DFT results

Fr4USe4 [I-42m, #121]; r2SCAN+rVV10 shifted to the HSE06 gap; threshold energy for direct absorption of 1 per micrometer 2.92 eV; calculated absorption edge offset above E_g 0.09 eV; threshold energy for direct absorption of 10 per micrometer 3.99 eV; absorption coefficient at 589 nm from direct transitions 0.00 per μm; ideal PCE at 0.5 μm absorber thickness (direct transitions only) 2.4 %
PtPb2 [I4/mcm, #140]; r²SCAN; atomic volume 23.8 Å3/atom
Zr3Nb [Cmcm, #63]; r²SCAN; 4d-projected local density of states at the Fermi level per eV per zirconium atom 0.88; 4d-projected local density of states at the Fermi level per eV per niobium atom 1.19
Rb2VCl4 [I4/mmm, #139]; r2SCAN + SOC; orbital moment of V for c-axis magnetisation -0.025 μB; V orbital magnetic moment (spin quantization axis along [110]) -0.024 μB
CaZnCl4 [I41/a, #88]; r2SCAN + SOC; split-off energy Δ_so 0.094 eV; spin splitting of the valence band 0.00 meV; linear spin-splitting coefficient for holes 0.00 eV Å; spin splitting of the conduction band 0.00 meV; conduction-band spin-splitting coefficient α 0.00 eV Å
CsTlTe2 [I4/mcm, #140]; r2SCAN+rVV10; Cs 5p orbital occupancy per atom 6.0; cesium 5p band centre (filled states only, valence band top at zero) -8.26 eV; Tl 6s orbital occupancy per atom 1.3; thallium 6s band centre (filled states only, valence band top at zero) -6.03 eV; Tl 6p orbital occupancy per atom 1.6; Te 5s orbital occupancy per atom 1.8
FeTiF6 [P-1, #2]; r2SCAN+U; Fe 3d orbital occupancy per atom 6.1; iron 3d band centre (filled states only, valence band top at zero) -3.37 eV; Ti 3d orbital occupancy per atom 1.7; titanium 3d band centre (filled states only, valence band top at zero) -6.45 eV; F 2p orbital occupancy per atom 5.6; fluorine 2p band centre (filled states only, valence band top at zero) -5.38 eV
Zr2MoAg [P4/mmm]; r²SCAN (remark: metallic, and in good metals electrons carry most of the heat); electronic heat conductivity λ_e at 300 K by the Wiedemann–Franz–Lorenz law 25 W/m-K; B/G 3.73; longitudinal sound velocity 4.54 km/s; transverse elastic wave velocity v_t 2.02 km/s; average sound velocity 2.28 km/s; Debye temperature 252 K; minimal lattice thermal conductivity (k_min) 0.66 W/m-K
C2H5O3Re [P21/c, #14]; r2SCAN+rVV10; O 2p orbital occupancy per atom 4.6; oxygen 2p band centre (filled states only, valence band top at zero) -2.00 eV
TlLaP2S6 [P21/c, #14]; r2SCAN+rVV10; energy above hull (E_hull) 0.0 meV per atom; cohesive energy 4.22 eV/atom; density 4.13 g/cm^3; formation energy E_f calculated with spin–orbit coupling (SOC) -0.991 eV/atom
K2AcBiTe4 [P2/m, #10]; r2SCAN+rVV10; d_NN(Bi–Te) 3.19 Å; d_NN(Ac–Te) 3.31 Å; d_NN(K–Te) 3.47 Å
TaGeSi [P3212]; r²SCAN; atomic volume 15.2 Å3/atom
Fr2MnVS4 [C2/c, #15]; r2SCAN+rVV10; average Bader volume of Fr 42.2 Å^3; average Bader volume of Mn 13.4 Å^3; average Bader volume of V 10.0 Å^3; average Bader volume of S 34.2 Å^3
Yb5Pt3 [P63/mcm, #193]; r²SCAN; ρλ product along the least favorable axis 50.2 ×10⁻¹⁶ Ω m²
La2Rh4InSb3 [P-4m2, #115]; r²SCAN; electronic DOS at the Fermi energy 0.55 per eV per atom
SrScPt2 [P4/mmm, #123]; r²SCAN; unscreened free-electron (Drude) plasma energy 5.57 eV; minimum principal-axis bare plasma energy ħω_p,min 5.29 eV; first (lowest) plasmon energy 10.95 eV; plasmonic quality factor −ε_1/ε_2 at 633 nm 0.49; solar absorptance of an opaque sample 40 %; T_lum (film thickness 10 nm) 38 %
TaMo2B4 [Immm]; r²SCAN; spectral reflectance R(λ) at 450 nm 52 %; spectral reflectance R(λ) at 550 nm 64 %; spectral reflectance R(λ) at 633 nm 71 %; spectral reflectance R(λ) at 650 nm 72 %
LaRh2GeBi [P4/nmm, #129]; r²SCAN; N(E_F) with SOC 0.53 per eV per atom
Ti2VPt [Ama2, #40]; r²SCAN; plasma frequency 2.32 eV; rms band velocity at the Fermi level 1.99 ×10⁵ m/s; ρ·λ 19.7 ×10⁻¹⁶ Ω m²; ħω_p,min 1.97 eV; plasma frequency along the direction where it is highest 2.84 eV; resistivity × MFP along the best axis 13.7 ×10⁻¹⁶ Ω m²
AgPaSiO5 [C2/c, #15]; r²SCAN; d_NN(Si–O) 1.63 Å; d_NN(Pa–O) 2.15 Å; d_NN(Ag–O) 2.21 Å
MgCdSe2 [Cm]; r2SCAN+rVV10; B/G 3.42; longitudinal sound velocity 4.01 km/s; transverse elastic wave velocity v_t 1.84 km/s; average sound velocity 2.07 km/s; Debye temperature 205 K; minimal lattice thermal conductivity (k_min) 0.47 W/m-K
V2RhIrGe2 [Pm, #6]; r²SCAN; average Bader volume of V 10.5 Å^3; average Bader volume of Rh 19.8 Å^3; average Bader volume of Ir 22.4 Å^3; average Bader volume of Ge 16.6 Å^3
V2Ru3Pd3 [Pmmm]; r²SCAN; electronic DOS at the Fermi energy 0.68 per eV per atom
Cm(H2PO2)3·H2O [P-1, #2]; r2SCAN+rVV10; energy above hull (E_hull) 49 meV per atom; cohesive energy 4.30 eV/atom; density 3.67 g/cm^3; total magnetization 7 μB per formula unit; formation energy E_f calculated with spin–orbit coupling (SOC) -1.487 eV/atom
RbLiV2O6 [C2/c]; r²SCAN; Rb 4p orbital occupancy per atom 6.0; rubidium 4p band centre (filled states only, valence band top at zero) -8.37 eV; V 3d orbital occupancy per atom 2.9; vanadium 3d band centre (filled states only, valence band top at zero) -2.94 eV; O 2p orbital occupancy per atom 4.8; oxygen 2p band centre (filled states only, valence band top at zero) -1.90 eV
PbZnF6 [R-3, #148]; r²SCAN; modulus of elasticity in shear 23.3 GPa; Young's modulus 53.8 GPa; Poisson's ratio (μ) 0.15; density 5.80 g/cm^3; hydrostatic bulk modulus 21.9 GPa; elastic anisotropy index Aᵁ 3.4
C8H18I4Si2 [P-1]; r2SCAN+rVV10; electron effective mass at 2° from [101] 0.28 m_0; electron effective mass at 12° from [10−1] 1.8 m_0; m_e* at 7° from the (010) plane normal 15 m_0
SrMgZn [P21/c, #14]; r²SCAN; electronic DOS at the Fermi energy 0.64 per eV per atom
CaV2(PO4)3 [C2]; r2SCAN+U; hole effective mass along a 27 m_0
La2ZnAl3 [Fmmm]; r²SCAN; ε_2^inter(3 eV) 12; ε_2^inter(5 eV) 8.9
CaSn4Se5 [Immm, #71]; r2SCAN shifted to the HSE06 gap + SOC; calculated absorption edge offset above E_g 0.12 eV; threshold energy for direct absorption of 10 per micrometer 1.22 eV; absorption coefficient at 589 nm from direct transitions 54 per μm; ideal PCE at 0.5 μm absorber thickness (direct transitions only) 2.7 %
ZrTiCS [P63mc]; r²SCAN; Zr 4d orbital occupancy per atom 3.0; Ti 3d orbital occupancy per atom 2.8; occupied Ti 3d band center relative to the Fermi level -3.09 eV; C 2p orbital occupancy per atom 3.4; occupied C 2p band center relative to the Fermi level -3.55 eV; S 3p orbital occupancy per atom 4.6